Calculated properties

Crystal  Space group  Case  Method  Fermi-level renormalisation factor Z from one-shot GW on PBEsol  G0W0 band narrowing at the Fermi level (PBEsol starting point) [%]  Width of the occupied bands in PBEsol-based single-shot GW [eV]
Ba<sub>2</sub>CdNbO<sub>6</sub>  Fm-3m, No. 225  start: PBEsol  G0W0 from PBEsol  0.54  -1  5.11